Calculated properties

According to r²SCANh, aluminum chloride [#167] has a calculated E_gap of 4.59 eV.